At the PBEsol level, molybdenum mononitride [P63/mmc, #194] (ε_biax = -2.4% in the (0001) plane, all other strains zero) shows a lowest optical-branch frequency at the BZ center (negative for an imaginary mode) of 126.7 1/cm.